Computed values

compound, symmetry, case, functional, remark, result
α-Si3N4, P31c, "Y on Si's site, on the 6c site with 4 N neighbours at a mean 1.74 Å, in the growth that favours it most, with chemical potentials relative to the elements of -3.22 eV for Y and -1.6 eV for Si", r2SCAN with HSE06 band edges, not converged with the cell's size; not checked against measurements, formation energy with Fermi level at valence band top (charge +2) 3.75 eV; formation energy with Fermi level at valence band top (charge 0) 4.36 eV; formation energy with Fermi level at valence band top (charge -1) 6.15 eV; formation energy with Fermi level in mid gap 3.08 eV
NiSi, Pnma, "diffusion of interstitial He, on the way He takes a site of Si and pushes that atom out, at the highest saddle for diffusion along [010], He next to 4 Ni and 3 Si, host Si displaced off the lattice sites", r2SCAN, "rough, from a coarse k-mesh", relaxation volume 10.1 Å³
the reaction Ru(hfac)2(CO)* → Ru(hfac)(CO)* + hfac* on Ru(0001), -, hfac: hexafluoroacetylacetonate, RPBE//rev-vdW-DF2, this method puts whole depositions too far uphill, reaction energy (each species adsorbed separately) -0.31 eV
fluorinated m-ZrO2(-111) with 18.0 F/nm², -, "reaction Zr* + 4 F* + 4 H2(g) → Zr vacancy + ZrH4(g) + 4 HF(g) at a top Zr atom (originally bonded to already come out onto the surface, 6.4 Å from its site, and has 6 F), with surface reconstruction, 1.33 nm² surface cell", rev-vdW-DF2//r2SCAN+rVV10, "r2SCAN+rVV10 missed its lab check on which materials etch; the surface has many rebuilt forms, and lower ones may exist; the surface is metastable, as it has a lower form", overall reaction energy per atom removed 11.57 eV
amorphous HfO2 surface bearing 6.7 OH groups per nm², -, "reaction C11H19O2* + H* → Hthd at a full inhibitor layer of 2,2,6,6-tetramethyl-3,5-heptanedione (enol) (bound by Hthd + OH* → C11H19O2* + H2O; 1.7 per nm²), 1.19 nm² supercell", transition-state theory on optB88-vdW//r2SCAN+rVV10, r2SCAN+rVV10 missed its lab check on layers' densities and losses; one patch of a glass that a learned potential made, "log10 of the net rate per site in s⁻¹, ignoring competing reactions (150 °C) -6.6; log10 of the net rate per site in s⁻¹, ignoring competing reactions (250 °C) -1.7; log10 of the net rate per site in s⁻¹, ignoring competing reactions (350 °C) 1.6; log10 of the net rate per site in s⁻¹, ignoring competing reactions (450 °C) 3.9"
4H-SiC, P63mc, "Ru migration by the interstitial mechanism, path: the lowest for long-range travel within one plane, charge +2", PBEsol, not checked against measurements, migration barrier 3.23 eV
β-ZrF4 (-111) surface, -, "reaction Zr(CO)* + CO(g) → Zr(CO)2* at a top Zr atom (originally bonded to 6 F), 1.80 nm² surface cell", RPBE//r2SCAN+rVV10, not checked against measurements; a state may be metastable, reaction energy of the ligand's uptake 0.34 eV
amorphous indium-zinc oxide (1:3 In:Zn), -, "O atom (neighbours Zn at 1.94 Å (which has 4 O), Zn at 1.97 Å (4 O), In at 2.29 Å (5 O), In at 2.47 Å (6 O); 1.57 Å from the defect) at an O vacancy holding one H (charge -1; as H on metal; the missing O was bonded to 2 In and 2 Zn; nearest metals Zn at 1.8 Å, In at 2.0 Å, In at 2.3 Å, Zn at 2.4 Å and Zn at 3.3 Å)", r2SCAN ΔSCF, "not checked against measurements; a learned potential made the glass; it may ionize in a larger cell; metals trap two of the electrons, and in HSE06 such forms are almost never as stable as charge +1; without the cell's charged background, about 0.2 eV higher per unit of positive charge", core-level O 1s binding-energy shift (relative to its element's mean in the defect-free film) -0.69 eV
cassiterite (SnO2), -, "Nb substitutional on Sn, charge state +1, free-carrier scattering neglected, directionally averaged", HSE06 (partly with r2SCAN force constants) + T-matrix and Boltzmann transport, the same calculation in r2SCAN missed its lab check on dopants that give free carriers; the defect's scattering is probably a little low; the change in the bonds probably reaches beyond the atoms calculated, lattice thermal conductivity at 300 K (1e17 defects/cm³) 47.7 W/(m K); lattice thermal conductivity at 300 K (1e18 defects/cm³) 47.6 W/(m K); lattice thermal conductivity at 300 K (1e19 defects/cm³) 46.8 W/(m K); lattice thermal conductivity at 300 K (1e20 defects/cm³) 41.4 W/(m K); lattice thermal conductivity at 300 K (1e21 defects/cm³) 25.6 W/(m K)
"magnesium-doped ZrO2 in the polar Pca2_1 phase, Mg on 3.12% of cation sites with compensating V_O on 1.56% of O sites", -, "σ = 0, one Zr31MgO63 SQS supercell, coherent polarization reversal with polar/spacer layer exchange", HSE06 on r2SCAN+rVV10 geometries, not checked against measurements, switching barrier 39.6 meV per formula unit
amorphous In-Ga-Zn-O (In:Ga:Zn = 3:1:2), -, "O atom (bonded to 3 In and 1 Zn; 3.76 Å from the defect) at an O vacancy holding two H (charge +2; as one H on metal and a hydroxyl; the missing O was bonded to 2 In and 1 Ga; nearest metals In at 2.1 Å, In at 2.4 Å, Ga at 2.4 Å, Ga at 3.2 Å and Zn at 3.5 Å)", LAK on r2SCAN geometries, such values missed their lab check; a learned potential made the glass, quadrupole coupling C_Q of ¹⁷O -1.44 MHz
BaPtCd2, Cmcm, "at the r2SCAN equilibrium geometry, lattice constants ordered a < c < b", HSE06 + Boltzmann transport with a constant mean free path, the same calculation in r2SCAN missed its lab check; a component's sign depends on the scattering that is assumed; so anisotropic that a polycrystal's value can lie far from the mean, ordinary weak-field Hall coefficient at 295 K (negative if electron-like) (field along a) 6.21 ×10⁻¹⁰ m³/C; ordinary weak-field Hall coefficient at 295 K (negative if electron-like) (field along b) 0.489 ×10⁻¹⁰ m³/C; ordinary weak-field Hall coefficient at 295 K (negative if electron-like) (field along c) -2.02 ×10⁻¹⁰ m³/C; ordinary weak-field Hall coefficient at 295 K (negative if electron-like) (averaged over directions) 1.56 ×10⁻¹⁰ m³/C
tetragonal GeO2, -, "H interstitial defect adjacent to a N substitutional on O, most favourable atomic arrangement for each defect charge", HSE06, the supercell may bias an open shell's anisotropy; not checked against measurements, transition level above the valence band top at a hydrostatic volume change of -1.5% (+1/0) 0.353 eV; transition level above the valence band top at a hydrostatic volume change of +1.5% (+1/0) 0.430 eV; transition level above the valence band top at -2% biaxial strain in the (001) plane (+1/0) 0.352 eV; transition level above the valence band top at +2% biaxial strain in the (001) plane (+1/0) 0.457 eV; transition level above the valence band top at -1% strain under uniaxial stress along [100] in the most favourable orientation (+1/0) 0.397 eV; transition level above the valence band top at +1% strain under uniaxial stress along [100] in the most favourable orientation (+1/0) 0.409 eV
gas-phase reaction MoO(OH)4 → MoO(OH)3 + OH, -, -, a collision-limit estimate on PBE0-D3(BJ), not checked against measurements, log10 of an upper bound on the high-pressure rate constant in s⁻¹ (200 °C) -13.3; log10 of an upper bound on the high-pressure rate constant in s⁻¹ (300 °C) -7.7; log10 of an upper bound on the high-pressure rate constant in s⁻¹ (400 °C) -3.8
"Ca and Ta co-doped wurtzite GaN (33.3% and 16.7% of cation sites, respectively)", -, "σ = 0, single SQS configuration, Ga24Ca16Ta8N48", HSE06, this method missed its lab check, theoretical band gap (counting any defect levels) 2.03 eV
Cu65Al35 as a non-crystalline solid, -, "melt-quenched, static structure", PBEsol + Kubo-Greenwood, the same calculation in r2SCAN missed its lab check on glasses; one sample is partly crystalline; a learned potential made the glass, residual resistivity 71.0 μΩ cm